DFT results

We ran HSE12s on LaCo2Zn5 (Immm, no. 71) and found that its DOS near EF (about ±0.2 eV) is 0.404 states/eV per atom.

We ran optB88-vdW on a (0001) film of Ir2In3 (about 11 Å thick, with Zn for the outermost In) and found that its DOS near EF (about ±0.2 eV) is 0.452 states/eV per atom.

When Hf2TiTe6 (C2/m, no. 12) is calculated with HSE06+D3(BJ), the DOS near EF (about ±0.2 eV) is 0.180 states/eV per atom.

We ran DFT-PBEsol on NiSe2(110) (I41/amd, no. 141) (9.7 Å thin film) and found that its DOS near EF (about ±0.2 eV) is 0.534 states/eV per atom.

When Y3Co(001) (Pnma, no. 62) (12.3 Å thin film) is calculated with BEEF-vdW, the DOS near EF (about ±0.2 eV) is 1.381 states/eV per atom.

When the (110) surface of Ti2Nb2CN3 (P4/mmm) (8.6 Å film) is calculated with DFT-HSE06, the DOS near EF (about ±0.2 eV) is 0.318 states/eV per atom.

We ran r2SCAN-L on the (110) surface of MgScAu2 (Fm-3m) (14.0 Å film) and found that its DOS near EF (about ±0.2 eV) is 0.589 states/eV per atom.

When La3CrAl3Ge2(10-10) (P-62m, no. 189) (6.2 Å thin film) is calculated with DFT-r2SCAN, the DOS near EF (about ±0.2 eV) is 0.435 states/eV per atom, the spin polarization around the Fermi energy is -14.85 % and the maximum local spin moment is 3.762 Bohr magnetons.

We ran DFT (LDA) on TiVZn4 (P4/mmm) and found that its DOS near EF (about ±0.2 eV) is 0.575 states/eV per atom.

When CuAuSn(100) (I4/mmm, no. 139) (8.2 Å thin film) is calculated with DFT-r2SCAN (remark: doubtful), the DOS near EF (about ±0.2 eV) is 0.362 states/eV per atom.

We ran HISS on a film, in (110) orientation, of WIr3Co2 (ca. 8 Å thick, in the ordered crystal's own setting, outermost Co sites occupied by Cu) (remark: doubtful: the run may have ended in a false, metastable or unconverged electronic or spin state) and found that its DOS near EF (about ±0.2 eV) is 0.354 states/eV per atom, its spin polarization around the Fermi energy is 6.50 % and its maximum local spin moment is 2.320 Bohr magnetons.

When Pd8In (I4/mmm) is calculated with DFT-r2SCAN, the DOS near EF (about ±0.2 eV) is 1.094 states/eV per atom.

When a film, in (010) orientation, of Ru2PtGa3 (approximately 13 Å thick, {110} in cubic notation, with iridium replacing the outermost ruthenium) is calculated with DFT (LDA), the DOS near EF (about ±0.2 eV) is 0.270 states/eV per atom.

We ran HISS on the (10-10) surface of YCuIn (P-62m) (12.9 Å film) and found that its DOS near EF (about ±0.2 eV) is 0.556 states/eV per atom.

When a (100) film of CoSn2 (about 13 Å thick, with Zr for the outermost Sn) is calculated with DFT-PBEsol, the DOS near EF (about ±0.2 eV) is 0.718 states/eV per atom.

When the (110) surface of Y3Te2Se (I4/mmm) (8.9 Å film) is calculated with DFT-r2SCAN, the DOS near EF (about ±0.2 eV) is 0.524 states/eV per atom.